Computed values

We ran r2SCAN on InGaAlN<sub>3</sub> (#8) and found that its shortest distance from Al to its first shell of neighbours is 1.878 Å and its longest distance from Al to its first shell of neighbours is 1.919 Å.

We ran BEEF-vdW on Cu<sub>5</sub>Ge (#12) and found that its volume is 12.9 Å³ per atom.